DFT results

[a search for surface states (r2SCAN)] Th(NO3)2(OH)2·2H2O (C2/c) (remark: may differ on a face or cut of like energy): computed extension of empty surface states into the gap from the conduction band edge = 0.01 eV, computed extent of occupied surface states into the band gap = 0.10 eV, computed part of the energy gap E_g taken up by surface states = 0.12 eV
[a search for surface states (r2SCAN)] cubic pyrochlore Ca2Ta2O7 (remark: a learned potential puts a cut that couldn't be used 0.16 J/m² lower): computed extension of empty surface states into the gap from the conduction band edge = 0.16 eV, computed extent of occupied surface states into the band gap = 0.38 eV, computed part of the energy gap E_g taken up by surface states = 0.54 eV
[a search for surface states (r2SCAN)] BeGeN2 (Pna21) (remark: may differ on a face or cut of like energy): computed extension of empty surface states into the gap from the conduction band edge = 1.02 eV, computed extent of occupied surface states into the band gap = 0.15 eV, computed part of the energy gap E_g taken up by surface states = 1.17 eV
[a search for surface states (r2SCAN)] CaCN2 (R-3m): computed extension of empty surface states into the gap from the conduction band edge = 0.09 eV, computed extent of occupied surface states into the band gap = 0.06 eV, computed part of the energy gap E_g taken up by surface states = 0.15 eV
[a search for surface states (r2SCAN)] MgHfN2 (I41/amd) (remark: may differ on a face or cut of like energy): computed extension of empty surface states into the gap from the conduction band edge = 0.00 eV, computed extent of occupied surface states into the band gap = 0.21 eV, computed part of the energy gap E_g taken up by surface states = 0.21 eV
[a search for surface states (r2SCAN)] InAl2N3 (Cmc21) (remark: may differ on a face or cut of like energy): computed extension of empty surface states into the gap from the conduction band edge = 0.68 eV, computed extent of occupied surface states into the band gap = 0.24 eV, computed part of the energy gap E_g taken up by surface states = 0.91 eV
[a search for surface states (r2SCAN)] Ca2Cu2HfS5 (C2/m): computed extension of empty surface states into the gap from the conduction band edge = 0.00 eV, computed extent of occupied surface states into the band gap = 0.00 eV, computed part of the energy gap E_g taken up by surface states = 0.00 eV
[a search for surface states (r2SCAN)] chalcopyrite MgSiAs2 (I-42d) (remark: may differ on a face or cut of like energy): computed extension of empty surface states into the gap from the conduction band edge = 0.43 eV, computed extent of occupied surface states into the band gap = 0.00 eV, computed part of the energy gap E_g taken up by surface states = 0.43 eV
[a search for surface states (r2SCAN+rVV10)] CdSbP (C2) (remark: may differ on a face or cut of like energy): computed extension of empty surface states into the gap from the conduction band edge = 0.00 eV, computed extent of occupied surface states into the band gap = 0.00 eV, computed part of the energy gap E_g taken up by surface states = 0.00 eV
[a search for surface states (r2SCAN)] BaNb2O6 (Pmma) (remark: may differ on a face or cut of like energy; the crystal distorts in a learned potential): computed extension of empty surface states into the gap from the conduction band edge = 0.00 eV, computed extent of occupied surface states into the band gap = 0.00 eV, computed part of the energy gap E_g taken up by surface states = 0.00 eV
[a search for surface states (r2SCAN+rVV10)] BaGe2P2 (P42mc) (remark: may differ on a face or cut of like energy): computed extension of empty surface states into the gap from the conduction band edge = 0.25 eV, computed extent of occupied surface states into the band gap = 0.00 eV, computed part of the energy gap E_g taken up by surface states = 0.25 eV
[a search for surface states (r2SCAN)] InTa3O9 (C2/c): computed extension of empty surface states into the gap from the conduction band edge = 1.13 eV, computed extent of occupied surface states into the band gap = 0.10 eV, computed part of the energy gap E_g taken up by surface states = 1.23 eV
[a search for surface states (r2SCAN)] zinc-blende GaAs (F-43m): computed extension of empty surface states into the gap from the conduction band edge = 0.00 eV, computed extent of occupied surface states into the band gap = 0.00 eV, computed part of the energy gap E_g taken up by surface states = 0.00 eV
[a search for surface states (r2SCAN)] Ca4In6O13 (Iba2) (remark: may differ on a face or cut of like energy): computed extension of empty surface states into the gap from the conduction band edge = 0.31 eV, computed extent of occupied surface states into the band gap = 0.20 eV, computed part of the energy gap E_g taken up by surface states = 0.51 eV
[a search for surface states (r2SCAN)] SrSeO3 (P21/m) (remark: may differ on a face or cut of like energy): computed extension of empty surface states into the gap from the conduction band edge = 0.03 eV, computed extent of occupied surface states into the band gap = 0.00 eV, computed part of the energy gap E_g taken up by surface states = 0.03 eV
[a search for surface states (r2SCAN)] ScGaN2 (Pmc21) (remark: may differ on a face or cut of like energy): computed extension of empty surface states into the gap from the conduction band edge = 0.34 eV, computed extent of occupied surface states into the band gap = 0.20 eV, computed part of the energy gap E_g taken up by surface states = 0.54 eV
[a search for surface states (r2SCAN+rVV10)] HgCd4Se5 (R3m) (remark: may differ on a face or cut of like energy): computed extension of empty surface states into the gap from the conduction band edge = 0.00 eV, computed extent of occupied surface states into the band gap = 0.00 eV, computed part of the energy gap E_g taken up by surface states = 0.00 eV
[a search for surface states (r2SCAN)] In2O3 (Pnma) (remark: the crystal distorts in a learned potential): computed extension of empty surface states into the gap from the conduction band edge = 0.00 eV, computed extent of occupied surface states into the band gap = 0.00 eV, computed part of the energy gap E_g taken up by surface states = 0.00 eV
[a search for surface states (r2SCAN)] Cd2Si2AsP3 (C2) (remark: may differ on a face or cut of like energy): computed extension of empty surface states into the gap from the conduction band edge = 0.39 eV, computed extent of occupied surface states into the band gap = 0.00 eV, computed part of the energy gap E_g taken up by surface states = 0.39 eV
[a search for surface states (r2SCAN+rVV10)] Cu2In2Te3S (C2) (remark: may differ on a face or cut of like energy; a narrow gap among heavy atoms, without spin-orbit coupling): computed extension of empty surface states into the gap from the conduction band edge = 0.00 eV, computed extent of occupied surface states into the band gap = 0.00 eV, computed part of the energy gap E_g taken up by surface states = 0.00 eV
[a search for surface states (r2SCAN)] Ag2CdSiTe2S2 (C2) (remark: may differ on a face or cut of like energy): computed extension of empty surface states into the gap from the conduction band edge = 0.00 eV, computed extent of occupied surface states into the band gap = 0.00 eV, computed part of the energy gap E_g taken up by surface states = 0.00 eV
[a search for surface states (r2SCAN)] Ba4In6O13 (Iba2) (remark: may differ on a face or cut of like energy): computed extension of empty surface states into the gap from the conduction band edge = 0.00 eV, computed extent of occupied surface states into the band gap = 0.00 eV, computed part of the energy gap E_g taken up by surface states = 0.00 eV
[a search for surface states (r2SCAN+rVV10)] Cd4Te3S (Pmm2) (remark: may differ on a face or cut of like energy): computed extension of empty surface states into the gap from the conduction band edge = 0.00 eV, computed extent of occupied surface states into the band gap = 0.00 eV, computed part of the energy gap E_g taken up by surface states = 0.00 eV
[a search for surface states (r2SCAN)] MgZrN2 (I41/amd) (remark: may differ on a face or cut of like energy): computed extension of empty surface states into the gap from the conduction band edge = 0.00 eV, computed extent of occupied surface states into the band gap = 0.37 eV, computed part of the energy gap E_g taken up by surface states = 0.37 eV
[a search for surface states (r2SCAN)] Sr3Si2As4 (C2/c): computed extension of empty surface states into the gap from the conduction band edge = 0.00 eV, computed extent of occupied surface states into the band gap = 0.00 eV, computed part of the energy gap E_g taken up by surface states = 0.00 eV
[a search for surface states (r2SCAN)] ZnGaAsS (R3m): computed extension of empty surface states into the gap from the conduction band edge = 0.00 eV, computed extent of occupied surface states into the band gap = 0.00 eV, computed part of the energy gap E_g taken up by surface states = 0.00 eV
[a search for surface states (r2SCAN)] CuInTeS (I212121) (remark: may differ on a face or cut of like energy; a narrow gap among heavy atoms, without spin-orbit coupling): computed extension of empty surface states into the gap from the conduction band edge = 0.00 eV, computed extent of occupied surface states into the band gap = 0.00 eV, computed part of the energy gap E_g taken up by surface states = 0.00 eV
[a search for surface states (r2SCAN+rVV10)] BaCu2Te2 (Pnma) (remark: may differ on a face or cut of like energy): computed extension of empty surface states into the gap from the conduction band edge = 0.00 eV, computed extent of occupied surface states into the band gap = 0.00 eV, computed part of the energy gap E_g taken up by surface states = 0.00 eV
[a search for surface states (r2SCAN+rVV10)] Ag2ZnGeSeS3 (Cm) (remark: may differ on a face or cut of like energy): computed extension of empty surface states into the gap from the conduction band edge = 0.00 eV, computed extent of occupied surface states into the band gap = 0.00 eV, computed part of the energy gap E_g taken up by surface states = 0.00 eV
[a search for surface states (r2SCAN)] Tl2HgSnTe4 (I-42m) (remark: may differ on a face or cut of like energy; a narrow gap among heavy atoms, without spin-orbit coupling): computed extension of empty surface states into the gap from the conduction band edge = 0.00 eV, computed extent of occupied surface states into the band gap = 0.00 eV, computed part of the energy gap E_g taken up by surface states = 0.00 eV
[a search for surface states (r2SCAN+rVV10)] Ag2ZnGeTeS3 (Cm) (remark: may differ on a face or cut of like energy; a narrow gap among heavy atoms, without spin-orbit coupling): computed extension of empty surface states into the gap from the conduction band edge = 0.00 eV, computed extent of occupied surface states into the band gap = 0.00 eV, computed part of the energy gap E_g taken up by surface states = 0.00 eV
[a search for surface states (r2SCAN)] alpha-SrUO4: computed extension of empty surface states into the gap from the conduction band edge = 0.00 eV, computed extent of occupied surface states into the band gap = 0.07 eV, computed part of the energy gap E_g taken up by surface states = 0.07 eV